Computed values

According to DFT (PBEsol), monoclinic Zr2CoNiSi4 (zirconium cobalt nickel silicide) (space group No. 6) has a formation enthalpy of -0.62 eV/atom. According to PET-OMat-S (machine-learned potential), tetragonal Cs2SnBrCl5 (space group No. 107) has a formation enthalpy of -1.67 eV/atom.